DFT (r2SCAN) run on Ti₅NbNi₄ (P4/m), (130) facet, spin-paired calculation finished: work function = 4.2 eV
r²SCAN+U+rVV10 run on CoMoF7 (P-1) finished: formation energy = -2.5 eV/atom